With DFT-r2SCAN, we obtain for an O vacancy (charge +1; the missing O was bonded to 1 Ga and 2 Zn; nearest metals Ga at 1.9 Å, Zn at 2.1 Å, Zn at 2.5 Å, Zn at 3.2 Å and Ga at 3.3 Å) in amorphous In-Ga-Zn oxide (In:Ga:Zn = 1:1:2) (remark: not checked against measurements; a learned potential made the glass; this form is never the stable one in HSE06) an rms width of the whole ESR spectrum from In, Ga and H hyperfine coupling of 75.9 mT, an RMS field spread σB of the whole In, Ga and H EPR hyperfine pattern about its center of gravity (largest single-nucleus contribution excluded) of 9.0 mT and a participation ratio (PR) of the spin density as a fraction of a roughly 160-atom cell of 0.036. With HSE06 on r2SCAN geometries, we obtain for an O vacancy (charge +1; the missing O was bonded to 3 In and 1 Ga; nearest metals In at 2.4 Å, In at 2.4 Å, In at 2.6 Å, Ga at 2.9 Å and Zn at 3.1 Å) in amorphous In-Ga-Zn-O (In:Ga:Zn = 1:2:1) (remark: not checked against measurements; a learned potential made the glass; it may ionize in a larger cell; this form is never the stable one in HSE06) an rms width of the whole ESR spectrum from In, Ga and H hyperfine coupling of 600.5 mT, an RMS field spread σB of the whole In, Ga and H EPR hyperfine pattern about its center of gravity (largest single-nucleus contribution excluded) of 63.2 mT and a participation ratio (PR) of the spin density as a fraction of a roughly 170-atom cell of 0.034. With DFT-r2SCAN, we obtain for interstitial H (charge 0; as H on metal; nearest metals Zn at 1.7 Å, Ga at 2.2 Å, Zn at 2.8 Å, Ga at 2.8 Å and Ga at 3.0 Å) in a-InGaZnO4 (remark: not checked against measurements; a learned potential made the glass; this form is never the stable one in HSE06) an rms width of the whole ESR spectrum from In, Ga and H hyperfine coupling of 15.2 mT, an RMS field spread σB of the whole In, Ga and H EPR hyperfine pattern about its center of gravity (largest single-nucleus contribution excluded) of 3.9 mT and a participation ratio (PR) of the spin density as a fraction of a roughly 170-atom cell of 0.032. Calculations on an O vacancy (charge +1; the missing O was bonded to 1 Ga and 3 Zn; nearest metals Zn at 1.4 Å, Zn at 2.1 Å, Zn at 2.2 Å, Ga at 2.3 Å and Zn at 3.4 Å) in amorphous oxide of Ga and Zn in the atomic ratio 1:5 with LAK on r2SCAN geometries (remark: not checked against measurements; a learned potential made the glass; this form is never the stable one in HSE06) yield an rms width of the whole ESR spectrum from In, Ga and H hyperfine coupling of 2.9 mT, an RMS field spread σB of the whole In, Ga and H EPR hyperfine pattern about its center of gravity (largest single-nucleus contribution excluded) of 2.2 mT and a participation ratio (PR) of the spin density as a fraction of a roughly 150-atom cell of 0.064. With DFT-r2SCAN, we obtain for an O vacancy holding two H (charge +1; as two H on metals; the missing O was bonded to 1 In and 3 Zn; nearest metals In at 1.9 Å, Zn at 2.1 Å, Zn at 2.2 Å, Zn at 2.4 Å and In at 3.3 Å) in amorphous oxide of In and Zn in the atomic ratio 1:3 (remark: not checked against measurements; a learned potential made the glass; the structure isn't a minimum in HSE06; this form is never the stable one in HSE06) an rms width of the whole ESR spectrum from In, Ga and H hyperfine coupling of 12.2 mT, an RMS field spread σB of the whole In, Ga and H EPR hyperfine pattern about its center of gravity (largest single-nucleus contribution excluded) of 3.0 mT and a participation ratio (PR) of the spin density as a fraction of a roughly 150-atom cell of 0.048. Calculations on an O vacancy (charge +1; the missing O was bonded to 2 In, 1 Ga and 1 Zn; nearest metals Ga at 1.8 Å, Zn at 2.0 Å, In at 2.5 Å, In at 3.0 Å and Ga at 3.5 Å) in amorphous In-Ga-Zn-O (In:Ga:Zn = 5:1:3) with DFT-r2SCAN (remark: not checked against measurements; a learned potential made the glass; this form is never the stable one in HSE06) yield an rms width of the whole ESR spectrum from In, Ga and H hyperfine coupling of 52.3 mT, an RMS field spread σB of the whole In, Ga and H EPR hyperfine pattern about its center of gravity (largest single-nucleus contribution excluded) of 7.0 mT and a participation ratio (PR) of the spin density as a fraction of a roughly 170-atom cell of 0.045. With LAK on r2SCAN geometries, we obtain for an O vacancy (charge +1; the missing O was bonded to 1 In and 2 Ga; nearest metals Ga at 1.7 Å, In at 2.2 Å, Ga at 2.7 Å, In at 3.4 Å and Ga at 3.4 Å) in amorphous In-Ga-Zn-O (In:Ga:Zn = 1:4:1) (remark: not checked against measurements; a learned potential made the glass; this form is never the stable one in HSE06) an rms width of the whole ESR spectrum from In, Ga and H hyperfine coupling of 115.8 mT, an RMS field spread σB of the whole In, Ga and H EPR hyperfine pattern about its center of gravity (largest single-nucleus contribution excluded) of 60.6 mT and a participation ratio (PR) of the spin density as a fraction of a roughly 170-atom cell of 0.038. With HSE06 on r2SCAN geometries, we obtain for an O vacancy (charge +1; the missing O was bonded to 1 In and 2 Ga; nearest metals Ga at 1.8 Å, Ga at 1.9 Å, In at 2.0 Å, Ga at 3.0 Å and Ga at 3.3 Å) in amorphous oxide of In and Ga in the atomic ratio 1:2 (remark: not checked against measurements; a learned potential made the glass; this form is never the stable one in HSE06) an rms width of the whole ESR spectrum from In, Ga and H hyperfine coupling of 119.7 mT, an RMS field spread σB of the whole In, Ga and H EPR hyperfine pattern about its center of gravity (largest single-nucleus contribution excluded) of 79.7 mT and a participation ratio (PR) of the spin density as a fraction of a roughly 180-atom cell of 0.043. With HSE06 on r2SCAN geometries, we obtain for an O vacancy holding one H (charge 0; as H on metal; the missing O was bonded to 3 In and 1 Ga; nearest metals In at 2.2 Å, Ga at 2.5 Å, In at 2.7 Å, In at 2.9 Å and Zn at 3.4 Å) in amorphous In-Ga-Zn oxide (In:Ga:Zn = 5:1:6) (remark: not checked against measurements; a learned potential made the glass; it may ionize in a larger cell; this form is never the stable one in HSE06) an rms width of the whole ESR spectrum from In, Ga and H hyperfine coupling of 55.2 mT, an RMS field spread σB of the whole In, Ga and H EPR hyperfine pattern about its center of gravity (largest single-nucleus contribution excluded) of 17.9 mT and a participation ratio (PR) of the spin density as a fraction of a roughly 160-atom cell of 0.049. Calculations on interstitial H (charge 0; as H on metal; nearest metals Zn at 1.7 Å, In at 1.9 Å, In at 2.8 Å, Zn at 2.9 Å and Zn at 3.0 Å) in amorphous In-Ga-Zn-O (In:Ga:Zn = 3:1:2) with HSE06 on r2SCAN geometries (remark: not checked against measurements; a learned potential made the glass; the structure isn't a minimum in HSE06; this form is never the stable one in HSE06) yield an rms width of the whole ESR spectrum from In, Ga and H hyperfine coupling of 20.8 mT, an RMS field spread σB of the whole In, Ga and H EPR hyperfine pattern about its center of gravity (largest single-nucleus contribution excluded) of 16.3 mT and a participation ratio (PR) of the spin density as a fraction of a roughly 170-atom cell of 0.050. With DFT-r2SCAN, we obtain for an O vacancy (charge +1; the missing O was bonded to 1 Ga and 3 Zn; nearest metals Ga at 2.0 Å, Zn at 2.1 Å, Zn at 2.3 Å, Zn at 2.4 Å and Zn at 3.5 Å) in amorphous oxide of Ga and Zn in the atomic ratio 1:2 (remark: not checked against measurements; a learned potential made the glass; this form is never the stable one in HSE06) an rms width of the whole ESR spectrum from In, Ga and H hyperfine coupling of 60.5 mT, an RMS field spread σB of the whole In, Ga and H EPR hyperfine pattern about its center of gravity (largest single-nucleus contribution excluded) of 1.1 mT and a participation ratio (PR) of the spin density as a fraction of a roughly 160-atom cell of 0.063. Calculations on an O vacancy holding two H (charge +1; as two H on metals; the missing O was bonded to 4 In and 1 Zn; nearest metals Zn at 1.9 Å, In at 2.4 Å, In at 2.6 Å, In at 2.8 Å and In at 2.8 Å) in amorphous In-Zn oxide (In:Zn = 5:1) with HSE06 on r2SCAN geometries (remark: not checked against measurements; a learned potential made the glass; the structure isn't a minimum in HSE06; this form is never the stable one in HSE06) yield an rms width of the whole ESR spectrum from In, Ga and H hyperfine coupling of 35.8 mT, an RMS field spread σB of the whole In, Ga and H EPR hyperfine pattern about its center of gravity (largest single-nucleus contribution excluded) of 22.9 mT and a participation ratio (PR) of the spin density as a fraction of a roughly 170-atom cell of 0.051. Calculations on an O vacancy (charge +1; the missing O was bonded to 2 Ga and 1 Zn; nearest metals Ga at 1.7 Å, Zn at 2.9 Å, Ga at 3.0 Å, Ga at 3.1 Å and Ga at 3.3 Å) in amorphous In-Ga-Zn-O (In:Ga:Zn = 1:3:2) with HSE06 on r2SCAN geometries (remark: not checked against measurements; a learned potential made the glass; this form is never the stable one in HSE06) yield an rms width of the whole ESR spectrum from In, Ga and H hyperfine coupling of 125.4 mT, an RMS field spread σB of the whole In, Ga and H EPR hyperfine pattern about its center of gravity (largest single-nucleus contribution excluded) of 24.7 mT and a participation ratio (PR) of the spin density as a fraction of a roughly 170-atom cell of 0.020. With HSE06 on r2SCAN geometries, we obtain for an O vacancy (charge +1; the missing O was bonded to 1 Ga and 3 Zn; nearest metals Zn at 1.6 Å, Zn at 1.7 Å, Zn at 2.4 Å, Ga at 3.1 Å and Ga at 3.3 Å) in amorphous oxide of Ga and Zn in the atomic ratio 1:1 (remark: not checked against measurements; a learned potential made the glass; this form is never the stable one in HSE06) an rms width of the whole ESR spectrum from In, Ga and H hyperfine coupling of 2.1 mT, an RMS field spread σB of the whole In, Ga and H EPR hyperfine pattern about its center of gravity (largest single-nucleus contribution excluded) of 1.5 mT and a participation ratio (PR) of the spin density as a fraction of a roughly 160-atom cell of 0.042. With LAK on r2SCAN geometries, we obtain for interstitial H (charge 0; as H on metal; nearest metals Ga at 1.8 Å, Ga at 2.3 Å, Ga at 2.7 Å, Ga at 3.0 Å and Ga at 3.0 Å) in amorphous Ga2O3 (remark: not checked against measurements; a learned potential made the glass; this form is never the stable one in HSE06) an rms width of the whole ESR spectrum from In, Ga and H hyperfine coupling of 17.1 mT, an RMS field spread σB of the whole In, Ga and H EPR hyperfine pattern about its center of gravity (largest single-nucleus contribution excluded) of 5.5 mT and a participation ratio (PR) of the spin density as a fraction of a roughly 180-atom cell of 0.017. With LAK on r2SCAN geometries, we obtain for interstitial H (charge 0; as H on metal; nearest metals Zn at 1.7 Å, Zn at 1.7 Å, In at 2.8 Å, Zn at 3.0 Å and In at 3.0 Å) in amorphous oxide of In and Zn in the atomic ratio 1:5 (remark: not checked against measurements; a learned potential made the glass; the structure isn't a minimum in HSE06; this form is never the stable one in HSE06) an rms width of the whole ESR spectrum from In, Ga and H hyperfine coupling of 8.8 mT, an RMS field spread σB of the whole In, Ga and H EPR hyperfine pattern about its center of gravity (largest single-nucleus contribution excluded) of 7.0 mT and a participation ratio (PR) of the spin density as a fraction of a roughly 150-atom cell of 0.105.